Calculated properties

post-reaction complex for the gas-phase ligand metathesis TiHI3 + AlH3 → TiH2I2 + AlH2I, singlet | ωB97X-D3(BJ) | H-Al Mayer bond order (additional bond between the two reactants): 0.59 | total Hirshfeld charge on the first reactant's atoms: -0.13 e